Task: estimate the MACE-MPA-0 (machine-learned potential) result for LaYGa2O6 (I-42m) (remark: doubtful: the cell and its end members may not have kept one structure).
Answer: energy of mixing from LaGaO3 and YGaO3 in the I4/mcm structure -5.758 meV/atom